First-principles data

| Compound | System | Theory | Remark | Quadrupole coupling C_Q of ¹⁷O [MHz] |
|---|---|---|---|---|
| InGaZnO₄ in the amorphous phase | O atom (bonded to 1 Ga and 2 Zn; 3.30 Å from the defect) at an O vacancy (charge +2; the missing O was bonded to 1 In and 2 Ga; nearest metals In at 2.1 Å, Ga at 2.6 Å, Ga at 2.7 Å, Ga at 2.8 Å and Zn at 3.0 Å) | HSE06 on r2SCAN geometries | such values missed their lab check; a learned potential made the glass; includes a lasting rearrangement of the glass | 4.99 |